First-principles data

compound; symmetry; system; functional; ionization energy [eV]; experiment
TiO2(B); -; (1 0 0) face, slab thickness = 17.3 Å; DFT (LDA); 7.81; TiO2 (anatase, I41/amd): ionisation energy 7.3 eV (valence band maximum relative to vacuum)
MgGeO3(0 0 1) surface; C2/m; slab thickness = 11.8 Å; DFT (LDA); 7.33; -